DFT results

KCuBi2O2Se2 (P-4m2) was studied in TASK (remark: doubtful), where its hole mass (harmonic mean over directions) equals 1.443 m_e.

Fe3GaAl2 (#123) was studied in MACE-MPA-0 (machine-learned potential), where its volume equals 12.0 Å³ per atom.